Computed values

MACE-MPA-0 (machine-learned potential) gives hexagonal LiLa₂ZnGa₂ [P-6m2, hexagonal] (remark: doubtful: it relaxed to a cell whose proportions differ from the given one's by over 8%) a lowest Γ-point phonon frequency excluding acoustic modes (imaginary reported as negative) of -58.20 cm^-1.
PET-OMAD-S (machine-learned potential) predicts that hexagonal Ba₄Ta₂O₉ [P6₃/m, hexagonal] (+2.4% biaxial strain in (0001), no Poisson relaxation) has a lowest Γ-point phonon frequency excluding acoustic modes (imaginary reported as negative) of 35.58 cm^-1.
EAM (force field) gives D022 MoAl₃ (remark: doubtful: it relaxed to a cell whose proportions differ from the given one's by over 8%) a lowest Γ-point phonon frequency excluding acoustic modes (imaginary reported as negative) of 136.4 cm^-1.
DFT-r2SCAN gives Li6O2ClBr [P4/mmm] (+2% biaxial strain in the (001) plane) a lowest Γ-point phonon frequency excluding acoustic modes (imaginary reported as negative) of 105.8 cm^-1.